[r²SCAN] amorphous multicomponent oxide with In, Ga and Zn cations in a mole ratio of 1:1:2, O atom (bonded to 2 In and 2 Zn; 2.62 Å from the defect) at an O vacancy holding two H (charge +2; as one H on metal and a hydroxyl; the missing O was bonded to 3 In and 1 Zn; nearest metals Zn at 1.9 Å, In at 2.0 Å, In at 2.3 Å, In at 2.9 Å and Zn at 3.7 Å) (remark: such values missed their lab check; a learned potential made the glass): ¹⁷O quadrupole coupling C_Q (eQV_zz/h) = 2.73 MHz, electric field gradient asymmetry parameter = 0.06